{"formula": "Na3AuO2", "sg": "P42/mnm", "case": "Cd substituting for Au, 1 in 8", "xc": "PBEsol", "net spin moment of the cell [μB]": 1, "largest spin moment on one atom [μB]": 0.127}
{"formula": "Sr2VPO7", "sg": "Cm", "case": "Na substituting for Sr, 1 in 6", "xc": "r2SCAN", "net spin moment of the cell [μB]": 1, "largest spin moment on one atom [μB]": 0.158}
{"formula": "TiMnPtAl", "sg": "F-43m, No. 216", "case": "point defect Ag_Pt, 1 out of 8", "xc": "HSE06", "remark": "doubtful", "net spin moment of the cell [μB]": 0.250, "largest spin moment on one atom [μB]": 0.031}
{"formula": "In6GaPAs6", "sg": "R3m", "case": "neutral Ga-on-As antisite (site 1 of 6), 42-atom cell", "xc": "r2SCAN+D3(BJ)", "remark": "doubtful: the moment doesn't fit the electron count, so bands are partly filled on this k-mesh", "net spin moment of the cell [μB]": 0.667, "largest spin moment on one atom [μB]": 0.122}
{"formula": "K4H4Se2Mo5O23", "sg": "C2, No. 5", "case": "point defect N_O (site 1 of 24), 1 out of 46", "xc": "rev-vdW-DF2", "net spin moment of the cell [μB]": 1.006, "largest spin moment on one atom [μB]": 0.621}
{"formula": "Ba3HfTi2O9", "sg": "P-3m1", "case": "V substituting for Ti, 1 in 4", "xc": "HSE06", "net spin moment of the cell [μB]": 1, "largest spin moment on one atom [μB]": 0.862}
{"formula": "RuFeIr4", "sg": "Pmmm, No. 47", "case": "neutral point defect V_Ir (next to 1 Fe, 7 Ir and 4 Ru), calculated in a cell of 36 atoms", "xc": "HSE06", "remark": "doubtful", "net spin moment of the cell [μB]": 19.83}
{"formula": "fergusonite YTaO4", "sg": "C2/c, No. 15", "case": "point defect Sn_Y, 1 out of 4", "xc": "mBJ", "net spin moment of the cell [μB]": 1, "largest spin moment on one atom [μB]": 0.499}
{"formula": "RhCo6Ni2Al3", "sg": "Fmmm", "case": "neutral Al-on-Co antisite (next to 4 Al, 4 Co, 2 Ni and 2 Rh), 36-atom cell", "xc": "r2SCAN", "net spin moment of the cell [μB]": 32.81, "largest spin moment on one atom [μB]": 1.966}
{"formula": "SnGe2Si5", "sg": "P-42m, No. 111", "case": "point defect Bi_Sn, 1 out of 4", "xc": "AM05", "remark": "doubtful", "net spin moment of the cell [μB]": 0.406, "largest spin moment on one atom [μB]": 0.007}
{"formula": "Sc3InAl2N6", "sg": "Pm", "case": "Pb substituting for Sc (site 2 of 3), 1 in 12", "xc": "r2SCAN", "net spin moment of the cell [μB]": 1, "largest spin moment on one atom [μB]": 0.181}
{"formula": "LiNbO3-type MgTiO3", "sg": "R3c", "case": "Ir substituting for Ti, 12.5% Ir", "xc": "PBEsol0", "net spin moment of the cell [μB]": 1, "largest spin moment on one atom [μB]": 0.706}